formula	symmetry	functional	result
In₂NBi	P4/nmm	r2SCAN meta-GGA	volume 22 Å³/atom
CsZnAgSe₂ (cesium zinc silver selenide)	Cmme	DFT (PBEsol)	transverse speed of sound in a polycrystal 1.289 km/s; elastic Debye temperature 141.1 K